First-principles data

Compound; System; Functional; Remark; Change in E_ads with respect to the pristine surface (positive = less strongly bound) [eV]
MoO2Br2 adsorbed on Mo(321) precovered with 7.2 CH3 per nm²; 1.11 nm² cell; RPBE//rev-vdW-DF2; "the same calculation in rev-vdW-DF2 missed its lab check on clean surfaces; the layer rearranges into a higher form than its reference, and a lower one may exist; an adsorbed state may be short-lived; it may split as it lands; the search may have missed a lower arrangement of the layer"; 3.68
CH2CH2OH adsorbed on Ru(0001) precovered with 1.3 cod per nm²; 1.59 nm² cell, cod: 1,5-cyclooctadiene; optB88-vdW//rev-vdW-DF2; "the same calculation in rev-vdW-DF2 missed its lab check on clean surfaces; the clean surface's cell may differ in width"; 0.21